Calculated properties

| Crystal | Space group | System | Theory | Remark | Result |
|---|---|---|---|---|---|
| a-InZnO (In:Zn = 2:1) | - | Zn atom (bonded to 4 O; to 5 O without the defect; 3.80 Å from the defect) at interstitial H (charge -1; as a hydroxyl; nearest metals Zn at 2.4 Å, Zn at 2.6 Å, In at 2.7 Å, In at 2.8 Å and In at 2.8 Å) | HSE06 on r2SCAN geometries | such values missed their lab check; a learned potential made the glass; it may ionize in a larger cell; metals trap two of the electrons, and in HSE06 such forms are almost never as stable as charge +1 | ⁶⁷Zn quadrupolar coupling constant C_Q -23.1 MHz |
| gaseous IrH(PF3)3 | - | name: hydridotris(trifluorophosphine)iridium | G0W0@ωB97X-D3(BJ)//ωB97X-D3(BJ) | not checked against measurements | binding energy of occupied level 1, counted from the highest, with levels of like energy grouped 8.7 eV; binding energy of occupied level 2, counted from the highest, with levels of like energy grouped 9.7 eV; binding energy of occupied level 3, counted from the highest, with levels of like energy grouped 11.0 eV; binding energy of occupied level 4, counted from the highest, with levels of like energy grouped 11.3 eV; binding energy of occupied level 5, counted from the highest, with levels of like energy grouped 12.9 eV; binding energy of occupied level 6, counted from the highest, with levels of like energy grouped 14.7 eV |
| N DB (two Si backbonds) + H near the Si3N4/Si(001) interface | - | depth in Si = 0.6 Å, relative to interface 1 | HSE06 hybrid DFT | one site in one model; a lower structure may be missing; this method missed its lab check | H passivation (binding) energy vs. interstitial H at 4.3 Å depth in amorphous Si3N4, EF − EV = 0 in Si, positive if bound 1.21 eV; EB for H relative to H_i 4.3 Å into a-Si3N4 (EF at Si midgap, EB > 0 bound) 1.48 eV; binding energy of H referenced to interstitial H (4.3 Å into the amorphous Si3N4), Fermi energy at the CBM of Si, positive = bound 1.48 eV |
| InP | F-43m | ordered alloy with Si on 1 of 8 P sites, neutral In8P7Si cell of symmetry F-43m, in tension along [111], other stresses relaxed | r2SCAN meta-GGA | - | dilatation at 15% applied strain in tension 9.1 %; dilatation at 17.5% applied strain in tension 11.5 %; dilatation at 18.8% applied strain in tension 12.7 %; dilatation at 20% applied strain in tension 14.4 % |
| bare Ta(110) | - | ordered monolayer of the phosphonic acid C6H6F9O3P (R-PO(OH)2 → RPO3H* + ½ H2, R = 1H,1H,2H,2H-perfluorohexyl) | BEEF-vdW on rev-vdW-DF2 geometries | this kind of calculation missed its lab check | packing density with the lowest energy per molecule among 2.61, 3.26 and 3.72 3.72 molecules/nm² |
| ceria (CeO2) | Fm-3m, #225 | rhodium on the cerium site | DD-RSH-CAM | - | dNN(Rh–O) at q = +7 1.85 Å; Δr(Rh) from the lattice site, q = +7 0.62 Å; dNN(Rh–O) at q = +6 1.86 Å; Δr(Rh) from the lattice site, q = +6 0.56 Å; dNN(Rh–O) at q = +5 1.92 Å; Δr(Rh) from the lattice site, q = +5 0.48 Å |
| amorphous multicomponent oxide with In, Ga and Zn cations in a mole ratio of 5:1:3 | - | In atom (with a share of the trapped electrons; neighbours O at 2.16, 2.29, 2.31, 2.32 and 2.43 Å; nearest metal In at 2.92 Å; 1.91 Å from the defect) at an O vacancy holding one H (charge -1; as H on metal; the missing O was bonded to 4 In; nearest metals In at 1.8 Å, In at 1.9 Å, In at 2.1 Å, In at 2.8 Å and Ga at 3.7 Å) | HSE06 ΔSCF on r2SCAN geometries | not checked against measurements; a learned potential made the glass; it may ionize in a larger cell; metals trap two of the electrons, and in HSE06 such forms are almost never as stable as charge +1; without the cell's charged background, about 0.2 eV higher per unit of positive charge | In 3d core-level binding energy shift relative to the In average in the defect-free film -0.44 eV |
| CH4 on the (001) face of Al/Cu-terminated η2-CuAl in the b < c < a setting | - | - | rev-vdW-DF2 | this method missed its lab check | adsorbate binding energy (negative = attractive) -0.13 eV |
| amorphous HfO2 surface with 6.7 nm⁻² OH, modified by OH→F replacement at 6.7 nm⁻² | - | recoil ejection of HfF from the surface, outward-normal kick to HfF (2× Hf-O, 3× Hf-F surface bonds, Hf at −1.90 Å relative to the highest atom), 1.19 nm² cell area, 0 K, one trajectory, 16.91 eV recoil | r2SCAN molecular dynamics | a learned potential made the glass | ΔE_pot(t = 14.26 fs) 1.74 eV; ΔE_pot(t = 26.52 fs) 4.01 eV; ΔE_pot(t = 42.92 fs) 6.51 eV; ΔE_pot(t = 66.58 fs) 9.01 eV; ΔE_pot(t = 95.23 fs) 11.09 eV; ΔE_pot(t = 133.89 fs) 11.53 eV |
| MoN | Pnma | interstitial P, most stable site, P taken from PH3 with release of H2 | r2SCAN+rVV10 on rescaled r2SCAN geometries | not checked against measurements; the defect's cell may have distorted, which slightly raises its energy; the small cell strains the interstitial, raising its energy | solution energy E_sol excluding zero-point energy 4.50 eV; solution energy including r2SCAN zero-point energy 4.35 eV |
| amorphous multicomponent oxide with In, Ga and Zn cations in a mole ratio of 10:1:1 | - | hydroxyl's H at an O vacancy holding two H (charge +2) | HSE06 on r2SCAN geometries | such values missed their lab check, which had only other elements; a learned potential made the glass; some sites include a lasting rearrangement of the glass | magnitude of the ²H NQCC C_Q, 7-site average 0.251 MHz; unsigned quadrupolar coupling C_Q of the ²H nucleus, lowest value among 7 sites 0.126 MHz; highest absolute value of C_Q(²H) across 7 sites 0.303 MHz; ²H C_Q magnitude std. dev. (1σ, 7 sites) 0.065 MHz |
| bare monoclinic ZrO2(-111) | - | surface O atom (bonded to 2 Zr, and to Zn of the adsorbate; 0.1 Å above the adsorbate-free surface's top heavy atom; one of 2 alike) beside the adsorbed product of the step ZnEt* → Zn* + Et* (earlier: ZnEt2 dissociates at its bond to Et), coverage 0.75 per nm² | r2SCAN ΔSCF on r2SCAN+rVV10 geometries | its lab check passed, but had no case like this; the product may have lower forms | O 1s binding energy (referenced to the vacuum level of the adsorbate-free surface, calibrated to one measured line) 534.97 eV; O 1s BE shift from the substrate signal -0.18 eV; initial-state contribution to the O 1s core-level shift relative to the substrate peak -0.28 eV; core-hole screening contribution to the O 1s BE shift relative to the substrate signal 0.10 eV |
| metathesis reaction Sn(CH3)4 + Zn(C2H5)2 → Sn(C2H5)(CH3)3 + Zn(C2H5)(CH3) in the gas phase | - | - | PBE0-D3(BJ)//ωB97X-D3(BJ) | not checked against measurements | ΔH‡(298 K) relative to separated reactants on the singlet surface 123.7 kJ mol⁻¹ |
| a-InZnO (In:Zn = 1:2) | - | Zn atom (with a share of the trapped electrons; neighbours O at 1.90, 1.94 and 1.99 Å; nearest metal In at 2.54 Å; 2.31 Å from the defect) at interstitial H (charge -1; as a hydroxyl; nearest metals Zn at 2.3 Å, Zn at 2.5 Å, In at 2.6 Å, In at 2.6 Å and In at 2.8 Å) | LAK on r2SCAN geometries | such values missed their lab check; a learned potential made the glass; it may ionize in a larger cell; metals trap two of the electrons, and in HSE06 such forms are almost never as stable as charge +1; includes a lasting rearrangement of the glass | ⁶⁷Zn quadrupolar coupling constant C_Q -13.0 MHz; asymmetry ηQ of the quadrupole coupling tensor 0.59 |
| gaseous Co(MeCp)(chd) | - | name: (1,3-cyclohexadiene)(methylcyclopentadienyl)cobalt | binary-encounter-Bethe (BEB) theory on G0W0 levels//ωB97X-D3(BJ) | not checked against measurements | Maxwellian-averaged ionization rate coefficient at an electron temperature of 2 eV 1.7e-15 m³/s; Maxwellian-averaged ionization rate coefficient at an electron temperature of 3 eV 1e-14 m³/s; Maxwellian-averaged ionization rate coefficient at an electron temperature of 5 eV 5.4e-14 m³/s; Maxwellian-averaged ionization rate coefficient at an electron temperature of 10 eV 2.5e-13 m³/s |
| Ge(111), with one H on each top Ge atom | - | gain peak (mostly the Ge-H stretch of GeH bonded to three Ge; the lower in wavenumber of 2 such) in the infrared difference spectrum (after less before, reacting groups only, field normal to the surface, 20 cm-1 line width) of the step Ge-H* + SiMe3(NMe2) → Ge-SiMe3* + HNMe2, 1.2 nm² cell | r2SCAN+rVV10 | not checked against measurements; the product may have lower forms | height-matched single-line IR intensity gained per simulation cell 40 km/mol |
| cubic SZn | - | gold on the zinc site | r2SCAN meta-GGA | the spin is unsure | number of unpaired electrons (q = +1) 2; number of unpaired electrons (q = 0) 1; number of unpaired electrons (q = -1) 0.0; local magnetic moment on the Au atom in charge state +1, within its PAW sphere 0.41 μ_B |
| AsGa | - | tungsten on the gallium site, charge +1, spin 1, about Td symmetry, nucleus: As with 1 W at 2.46 Å and 3 Ga at 2.49 Å, 2.46 Å from the atom with the most spin, mean of 4 alike | r2SCAN on HSE06 geometries | the isotropic part lacks core polarization; in a test radical the isotropic part was over 25% off the all-electron value | ⁷⁵As isotropic hfcc -29.8 MHz; ⁷⁵As anisotropic hyperfine constant b (A∥ = a + 2b) -4.34 MHz |
| 4H-SiC | P63mc | Ag on Si's site, 4H polytype, charge 0, spin 3/2, on the hexagonal site of Si, about C3v symmetry, nucleus: C with 3 Si at 1.85 Å and 1 Ag at 2.15 Å, 2.15 Å from the atom with the most spin, mean of 4 alike | r2SCAN on HSE06 geometries | - | net unpaired spin inside the atomic Voronoi polyhedron 0.431 electrons |
| Si2Ta | P6222, #180 | potassium on the tantalum site | PBEsol on r2SCAN geometries | not checked against measurements | solution energy of K relative to bulk K and bulk Ta 6.59 eV |
| Si2Ti | Fddd, #70 | Al randomly substituted for Si, 6.2 defects per 100 lattice sites, i.e. 9% of the Si sublattice | DFT (PBEsol) | - | typical Al–Al NN distance 3.13 Å; typical distance d(Al–Ti) to the closest Ti atom 2.60 Å; typical distance d(Al–Si) to the closest Si atom 2.56 Å; typical Ti–Ti NN distance 3.14 Å; typical distance d(Ti–Si) to the closest Si atom 2.53 Å; typical Si–Si NN distance 2.52 Å |
| pristine (10-10) surface of wurtzite ZnO | - | ordered monolayer of the alcohol C4H10O (R-OH → RO* + H*, R = butyl, H* on a surface anion), molecular coverage 2.98 nm⁻², 1 per periodic cell | optB88-vdW on rev-vdW-DF2 geometries | not checked against measurements | per-molecule reaction energy ΔEr (from the uncoated surface and gaseous reactant, ΔEr < 0 favorable) -1.84 eV |
| rutile GeO2 | - | silver hopping between interstitial positions, path: the lowest for long-range travel along one line, charge +1 | DFT (PBEsol) | a rival form or path lies close; not checked against measurements | migration volume ΔVm = ∂Em/∂P 1.9 Å³; slope of migration energy vs. tensile biaxial strain in the (001) plane -50 meV/%; lower limit over orientations of the slope of hopping barrier versus tensile strain, uniaxial loading along [100] -50 meV/%; upper limit over orientations of the slope of hopping barrier versus tensile strain, uniaxial loading along [100] 25 meV/% |
| layered hexagonal phase of AlN containing indium at 16.7% and yttrium at 16.7% of the cation sites, constrained to stay flat | - | cell and ions relaxed to zero stress, single Al32In8Y8N48 SQS cell | HSE06 on r2SCAN+rVV10 geometries | not checked against measurements | energy difference from the wurtzite phase, E − E_wurtzite 257.5 meV per formula unit |
| reaction Si2H6* → SiH3SiH2* + H* on Ru/Si-terminated CsCl-type RuSi(110) with 3.1 PF3 per nm² preadsorbed | - | simulation cell of 0.97 nm² in the surface plane | harmonic transition-state theory on optB88-vdW//rev-vdW-DF2 | the same calculation in rev-vdW-DF2 missed its lab check on clean surfaces' barriers; an adsorbate has partly split | log10 of the reverse rate coefficient in s⁻¹ per surface site at 300 °C, for unit coverages of the reacting species 4.5 |
| sapphire (Al2O3) | - | zinc–gallium complex (Zn_Al–Ga_Al), charge 0, spin 1/2, about C1 symmetry, nucleus: Al with 6 O at 1.85 to 1.96 Å, 1.92 Å from the atom with the most spin | PBEsol on HSE06 geometries | HSE06, which gave the structure, may spread the hole too far; the isotropic part lacks core polarization | isotropic component of the aluminum-27 hyperfine interaction -9.73 MHz; ²⁷Al anisotropic hyperfine constant b (A∥ = a + 2b) 0.48 MHz |
| CuAu-I ordered In0.5Ga0.5As | P-4m2, #115 | gold hopping between interstitial positions, an ordered alloy, path: the lowest for long-range travel within one plane, charge +1 | HSE06 hybrid DFT | a rival form or path lies close; not checked against measurements | lowest principal value of the elastic dipole difference, saddle point minus orientation-averaged ground state (positive = expansive) -7.9 eV; ΔP2 (ΔP1 ≤ ΔP2 ≤ ΔP3), principal values of the saddle-point elastic dipole minus the orientation-averaged ground-state dipole, positive = expansive -2.7 eV; max. principal value of the migration dipole tensor, transition state minus orientational average of the ground state (> 0 for expansion) 3.1 eV |
| La,H-codoped polar orthorhombic Hf0.5Zr0.5O2 (Pca2₁) with La on 6.25% of cation sites and H on 3.12% of anion sites | - | cell and ions relaxed to zero stress, single Hf15Zr15La2O62H2 SQS cell | r2SCAN+rVV10 | - | density 8.093 g/cm3; effective phonon frequency of the polar modes 309 cm⁻¹ |
| dissociation of adsorbed Co(CO)3(NO) into adsorbed Co(CO)3 and NO on the Al/Co-terminated CoAl(110) surface bearing 4.4 CO per nm² | - | simulation cell of 0.91 nm² in the surface plane | RPBE//rev-vdW-DF2 | the saddle has no imaginary mode on a rigid slab; the clean surface's value is doubtful | ΔΔE_TS (covered − clean, each vs. gas phase) 0.93 eV |
| cubic O3Y2 | - | hydrogen–hydrogen complex (H_i–H_i), charge +1, spin 1/2, about C1 symmetry, nucleus: O with 4 Y at 2.26 to 2.33 Å and 1 H at 2.40 Å, 2.4 Å from the atom with the most spin | r2SCAN on HSE06 geometries | this charge is never the stable one | ¹⁷O CQ -1.30 MHz; net unpaired spin inside the atomic Voronoi polyhedron 0.074 electrons |
| amorphous multicomponent oxide with In, Ga and Zn cations in a mole ratio of 3:1:1 | - | O atom (bonded to 3 In; 2.59 Å from the defect) at interstitial H (charge +1; as a hydroxyl; nearest metals In at 2.5 Å, Ga at 2.6 Å, In at 2.7 Å, In at 2.7 Å and In at 2.7 Å) | r2SCAN meta-GGA | not checked against measurements; a learned potential made the glass; without the cell's charged background, about 0.2 eV higher per unit of positive charge; with the core hole its sign may differ | initial-state O 1s core-level binding energy shift relative to the O average in the defect-free film 0.28 eV; initial-state chemical shift of the O 1s XPS binding energy from the same atom's defect-free value 0.23 eV |
| •Si≡(Ge,O,Si) dangling bond near the interface of the HfO2/SiO2/Si0.5Ge0.5(001) stack with the Si0.5Ge0.5 strained to Si | - | 0.7 Å into the Si0.5Ge0.5 from interface 1, the upper (001) face of Si0.5Ge0.5 against SiO2, total charge 0, reaction: Si-H → bare Si + H in a nearby bond | RPBE | one path at one site in one model; the same calculation in HSE06 missed its lab check | barrier for the forward reaction 2.91 eV; backward barrier 0.77 eV; total-energy change from initial to final state 2.14 eV |